Computed values

| crystal | space group | case | method | remark | result |
|---|---|---|---|---|---|
| Sr<sub>2</sub>TiNbO<sub>6</sub> | I4/m | cell parameters taken from Sr<sub>2</sub>AlNbO<sub>6</sub> | hybrid DFT (HSE06) | - | D(E) averaged from about 0.2 eV below to about 0.2 eV above E<sub>F</sub> 0.157 states/eV per atom |
| AuInSn | P4/nmm | - | AM05 | - | D(E) averaged from about 0.2 eV below to about 0.2 eV above E<sub>F</sub> 0.370 states/eV per atom |
| Nb<sub>4</sub>C<sub>2</sub>PS | P-6m2 | - | hybrid DFT (HSE06) | - | D(E) averaged from about 0.2 eV below to about 0.2 eV above E<sub>F</sub> 0.314 states/eV per atom |
| NbNi<sub>3</sub> | Pm-3m | - | GW (G0W0 from PBE) | - | D(E) averaged from about 0.2 eV below to about 0.2 eV above E<sub>F</sub> 1.567 states/eV per atom; DOS spin polarization near E<sub>F</sub> 32.28 % |
| Hf2IrCu | Fm-3m | on the lattice of Hf2FeCu | r²SCAN+rVV10 | - | D(E) averaged from about 0.2 eV below to about 0.2 eV above E<sub>F</sub> 0.595 states/eV per atom; Fermi velocity averaged over the Fermi surface 4.530 10⁵ m/s |
| TaTiW<sub>4</sub>Mo<sub>2</sub> | P-4m2 | - | hybrid DFT (HSE06) | - | D(E) averaged from about 0.2 eV below to about 0.2 eV above E<sub>F</sub> 0.508 states/eV per atom |
| Sc<sub>3</sub>FeO | Pm-3m | - | r²SCAN+rVV10 | - | D(E) averaged from about 0.2 eV below to about 0.2 eV above E<sub>F</sub> 0.940 states/eV per atom; DOS spin polarization near E<sub>F</sub> 41.16 %; maximum local spin moment 2.871 μB |
| La<sub>2</sub>PtCuGe<sub>2</sub> | P-6m2 | - | HISS+SOC | - | D(E) averaged from about 0.2 eV below to about 0.2 eV above E<sub>F</sub> 0.446 states/eV per atom |
| HfTaNbC<sub>3</sub> | P3m1 | +2.4% biaxial (11-20) strain at constant perpendicular cell length | hybrid DFT (HSE06) | - | D(E) averaged from about 0.2 eV below to about 0.2 eV above E<sub>F</sub> 0.229 states/eV per atom |
| HfNiGe | P6<sub>3</sub>mc | - | WC | - | D(E) averaged from about 0.2 eV below to about 0.2 eV above E<sub>F</sub> 0.247 states/eV per atom |
| Si5CGe4 | R3m | -1% uniaxial strain along [0001] | r²SCAN+SOC | - | D(E) averaged from about 0.2 eV below to about 0.2 eV above E<sub>F</sub> 0.050 states/eV per atom |
| Lu<sub>3</sub>C | Immm | - | DFT (LDA) | - | D(E) averaged from about 0.2 eV below to about 0.2 eV above E<sub>F</sub> 1.087 states/eV per atom; Fermi velocity averaged over the Fermi surface 2.377 10⁵ m/s |
| IrO2 | P42/mnm | +3% uniaxial strain along [001], other dimensions held | optB88-vdW | - | D(E) averaged from about 0.2 eV below to about 0.2 eV above E<sub>F</sub> 0.540 states/eV per atom; strain energy 17.59 meV per atom; applied uniaxial stress (σ > 0 for tension) 17.25 GPa |
| AlHfPd<sub>2</sub> | P4/mmm | cell parameters taken from MgHfPd<sub>2</sub> | HSEsol | - | D(E) averaged from about 0.2 eV below to about 0.2 eV above E<sub>F</sub> 0.517 states/eV per atom; Fermi velocity averaged over the Fermi surface 6.229 10⁵ m/s |
| Nb<sub>3</sub>TiC<sub>2</sub>Ge<sub>2</sub> | P3m1 | - | DFT (PBEsol) | - | D(E) averaged from about 0.2 eV below to about 0.2 eV above E<sub>F</sub> 0.477 states/eV per atom; G<sub>VRH</sub> 92.64 GPa; E<sub>VRH</sub> 239.8 GPa; single-crystal elastic constant C11 274.7 GPa; single-crystal elastic constant C12 137.7 GPa; single-crystal elastic constant C13 162.0 GPa |
| Ni3Sn | P63/mmc | - | r²SCAN+rVV10 | - | D(E) averaged from about 0.2 eV below to about 0.2 eV above E<sub>F</sub> 0.558 states/eV per atom |
| CuAlTe<sub>2</sub> | R-3m | - | HSE12s | - | D(E) averaged from about 0.2 eV below to about 0.2 eV above E<sub>F</sub> 0.313 states/eV per atom; Fermi velocity averaged over the Fermi surface 5.695 10⁵ m/s |
| PbTe<sub>3</sub> | P4/mmm | - | DFT (LDA) | doubtful: the k-mesh, or the interpolation on it, may be too coarse | D(E) averaged from about 0.2 eV below to about 0.2 eV above E<sub>F</sub> 0.436 states/eV per atom; Fermi velocity averaged over the Fermi surface 10.65 10⁵ m/s |
| Ti<sub>2</sub>CSi | Imm2 | - | vdW-DF2 | doubtful: the cells may differ in a second way, such as a distortion that only some of them made, so their differences needn't come from the stated change | D(E) averaged from about 0.2 eV below to about 0.2 eV above E<sub>F</sub> 0.985 states/eV per atom; Fermi velocity averaged over the Fermi surface 1.878 10⁵ m/s |
| CaHfTiPt<sub>2</sub> | I-4m2 | - | r²SCAN+SOC | - | D(E) averaged from about 0.2 eV below to about 0.2 eV above E<sub>F</sub> 0.543 states/eV per atom |
| TiNbTaN<sub>3</sub> | Cm | - | DFT (LDA) | - | D(E) averaged from about 0.2 eV below to about 0.2 eV above E<sub>F</sub> 0.521 states/eV per atom; direction-averaged ω<sub>p</sub> 3.290 eV; orientationally averaged ρλ figure of merit 14.22 10⁻¹⁶ Ω m² |
| Sc<sub>3</sub>Ir<sub>2</sub>Zn | P4/mmm | - | hybrid DFT (HSE06) | doubtful | D(E) averaged from about 0.2 eV below to about 0.2 eV above E<sub>F</sub> 0.163 states/eV per atom |
| MgCuAl | Imma | P = 5 GPa | vdW-DF2 | - | D(E) averaged from about 0.2 eV below to about 0.2 eV above E<sub>F</sub> 0.247 states/eV per atom |
| RuIr<sub>3</sub> | Pmmm | - | vdW-DF2 | - | D(E) averaged from about 0.2 eV below to about 0.2 eV above E<sub>F</sub> 1.137 states/eV per atom |
| HfW<sub>2</sub>C<sub>3</sub> | P-3m1 | - | AM05 | - | D(E) averaged from about 0.2 eV below to about 0.2 eV above E<sub>F</sub> 0.440 states/eV per atom |
| SrCu<sub>2</sub>Al<sub>3</sub> | P6/mmm | - | AM05 | - | D(E) averaged from about 0.2 eV below to about 0.2 eV above E<sub>F</sub> 0.308 states/eV per atom |
| Pb2GeSi7 | R3m | - | DFT (PBEsol) | - | D(E) averaged from about 0.2 eV below to about 0.2 eV above E<sub>F</sub> 0.133 states/eV per atom |
| Ir<sub>7</sub>Cd | Fm-3m | - | DFT (r2SCAN) | doubtful | D(E) averaged from about 0.2 eV below to about 0.2 eV above E<sub>F</sub> 0.722 states/eV per atom |
| Sc<sub>4</sub>Zn<sub>3</sub>Mg | R-3m | cell parameters taken from Sc<sub>4</sub>Zn<sub>3</sub>Al | revTPSS | - | D(E) averaged from about 0.2 eV below to about 0.2 eV above E<sub>F</sub> 0.916 states/eV per atom |
| Fr<sub>2</sub>WOCl<sub>5</sub> | I4mm | (001) biaxial strain, ε = +3% | SG4 | doubtful: the average over energy may be far from the value at the Fermi level itself, and can even change the other way | D(E) averaged from about 0.2 eV below to about 0.2 eV above E<sub>F</sub> 0.546 states/eV per atom |
| Y<sub>3</sub>PdAg<sub>2</sub> | P4/mmm | P = 0.5 GPa | r²SCAN-L | - | D(E) averaged from about 0.2 eV below to about 0.2 eV above E<sub>F</sub> 0.721 states/eV per atom |
| LaPdZn<sub>2</sub>Al | Imm2 | - | DFT (LDA) | - | D(E) averaged from about 0.2 eV below to about 0.2 eV above E<sub>F</sub> 0.722 states/eV per atom |